{"formula": "an extra C atom in amorphous TaC", "case": "mean over cells", "xc": "DFT (r2SCAN)", "remark": "not checked against measurements; the glass itself settled at a site, which makes this unsure; a cell of the glass isn't fully settled; the settled glass's own saddles weren't calculated, which makes the barrier unsure; a most stable site has a host atom moved to another place, and a lower one may have been missed; the chain of hops may not join up in DFT; exchange with the host's own atoms wasn't searched, and may be easier; a learned potential made the glass", "zero-point correction to the activation energy of diffusion [eV]": 0.00}
{"formula": "added boron atom in amorphous Ti42Si8N50", "case": "mean over cells", "xc": "DFT (r2SCAN)", "remark": "not checked against measurements; a most stable site has a host atom moved to another place, and a lower one may have been missed; the glass itself settled at a site, which makes this unsure; a cell of the glass isn't fully settled; the settled glass's own saddles weren't calculated, which makes the barrier unsure; an unconverged hop may be higher; a learned potential made the glass", "zero-point correction to the activation energy of diffusion [eV]": -0.03}